Calculations on the (010) face of MgSe$_2$O$_5$ (magnesium diselenite) (Pbcn) (outermost layer Mg, subsurface 3 O, 2 Se, 2 O, 2 O, 2 Se, 3 O, Mg and Mg, from the bulk band edges) with DFT-r2SCAN yield a VBM depth below vacuum of 6.85 eV.